DFT results

Task: estimate the PBEsol+DMFT at 600 K with a fixed double counting result for YFeNiGeSi (No. 44) (double counting: fixed, kelvin: 600).
Answer: magnetic-ion contribution to the states at the poorer edge of the DMFT gap (0 if there is no gap or a wide band sets it) 0.0 %

Task: estimate the PBEsol+DMFT at 600 K result for Mn$_{3}$(BO$_{3}$)$_{2}$ (manganese orthoborate) (No. 12) (double counting: following, kelvin: 600).
Answer: magnetic-ion contribution to the states at the poorer edge of the DMFT gap (0 if there is no gap or a wide band sets it) 0.0 % and mean long-time local moment on manganese in dynamical mean-field theory 4.9 Bohr magnetons

Q: What does PBEsol+DMFT at 600 K give for spinel cobalt rhodite?
A: The magnetic-ion contribution to the states at the poorer edge of the DMFT gap (0 if there is no gap or a wide band sets it) is 8 % and the mean long-time local moment on cobalt in dynamical mean-field theory is 2.9 Bohr magnetons.

Task: estimate the PBEsol+DMFT at 600 K with a fixed double counting result for VCrRh$_{6}$ (No. 59) (double counting: fixed, kelvin: 600).
Answer: magnetic-ion contribution to the states at the poorer edge of the DMFT gap (0 if there is no gap or a wide band sets it) 0.0 %

Task: estimate the PBEsol+DMFT at 600 K with a fixed double counting result for NiPd3 (Pm-3m) (double counting: fixed, kelvin: 600).
Answer: magnetic-ion contribution to the states at the poorer edge of the DMFT gap (0 if there is no gap or a wide band sets it) 0.0 %

Q: What does PBEsol+DMFT at 600 K with a fixed double counting give for ZrVCrIn (No. 216) (double counting: fixed, kelvin: 600)?
A: The magnetic-ion contribution to the states at the poorer edge of the DMFT gap (0 if there is no gap or a wide band sets it) is 0.0 %.

Q: What does PBEsol+DMFT at 600 K with a fixed double counting give for Sc$_{3}$Co$_{4}$Ge$_{4}$ (No. 71) (double counting: fixed, kelvin: 600)?
A: The magnetic-ion contribution to the states at the poorer edge of the DMFT gap (0 if there is no gap or a wide band sets it) is 0.0 %.

Q: What does PBEsol+DMFT at 600 K give for BeMnCl4 (Pc) (double counting: following, kelvin: 600)?
A: The magnetic-ion contribution to the states at the poorer edge of the DMFT gap (0 if there is no gap or a wide band sets it) is 46 % and the mean long-time local moment on manganese in dynamical mean-field theory is 4.9 Bohr magnetons.

Task: estimate the PBEsol+DMFT at 600 K with a fixed double counting result for Co$_{3}$Ni$_{3}$Pt$_{2}$ (No. 166) (double counting: fixed, kelvin: 600).
Answer: magnetic-ion contribution to the states at the poorer edge of the DMFT gap (0 if there is no gap or a wide band sets it) 0.0 %

Task: estimate the PBEsol+DMFT at 600 K with a fixed double counting result for Ni$_{2}$CoSe$_{4}$ (No. 227) (double counting: fixed, kelvin: 600).
Answer: magnetic-ion contribution to the states at the poorer edge of the DMFT gap (0 if there is no gap or a wide band sets it) 0.0 %

Q: What does PBEsol+DMFT at 600 K with a fixed double counting give for B2 TiCo (Pm-3m) (double counting: fixed, kelvin: 600)?
A: The magnetic-ion contribution to the states at the poorer edge of the DMFT gap (0 if there is no gap or a wide band sets it) is 0.0 %.

Q: What does PBEsol+DMFT at 600 K give for LiNiO$_{2}$ (lithium nickel oxide) (No. 14) (double counting: following, kelvin: 600)?
A: The magnetic-ion contribution to the states at the poorer edge of the DMFT gap (0 if there is no gap or a wide band sets it) is 52 %.